Simulation summary

## reaction Rh(C2H4)2(acac)(g) + 3 NH3(g) → Rh(s) + 2 C2H4(g) + 3 HCN(g) + 2 CO(g) + 13/2 H2(g), acac: acetylacetonate
r2SCAN+rVV10//rev-vdW-DF2 results
remark: this method missed its lab check, putting depositions too far uphill
reaction energy without zero-point or thermal corrections: 10.99 eV
ΔG at 200 °C with each gas at 1 bar: 2.93 eV
ΔG at 300 °C with each gas at 1 bar: 1.60 eV
ΔG at 400 °C with each gas at 1 bar: 0.27 eV

## reaction Ir(C2H4)2Cp(g) + 9/2 N2H4(g) → Ir(s) + 9 HCN(g) + 11 H2(g)
optB88-vdW//rev-vdW-DF2 results
remark: this method missed its lab check, putting depositions too far uphill
reaction energy without zero-point or thermal corrections: 8.65 eV
ΔG at 200 °C with each gas at 1 bar: -3.88 eV
ΔG at 300 °C with each gas at 1 bar: -5.88 eV
ΔG at 400 °C with each gas at 1 bar: -7.91 eV

## reaction Ru(dmbd)(CO)3(g) + H2(g) → Ru(s) + 3 C2H4(g) + 3 CO(g), dmbd: 2,3-dimethylbutadiene
r2SCAN+rVV10//rev-vdW-DF2 results
remark: this method missed its lab check, putting depositions too far uphill
reaction energy without zero-point or thermal corrections: 4.41 eV
ΔG at 200 °C with each gas at 1 bar: 1.21 eV
ΔG at 300 °C with each gas at 1 bar: 0.58 eV
ΔG at 400 °C with each gas at 1 bar: -0.03 eV

## the reaction MoCl5(g) + 5/2 HCOOH(g) → Mo(s) + 5/2 CO2(g) + 5 HCl(g)
optB88-vdW//rev-vdW-DF2 results
remark: this method missed its lab check, putting depositions too far uphill
reaction energy without zero-point or thermal corrections: 0.94 eV
ΔG at 200 °C with each gas at 1 bar: -1.85 eV
ΔG at 300 °C with each gas at 1 bar: -2.33 eV
ΔG at 400 °C with each gas at 1 bar: -2.82 eV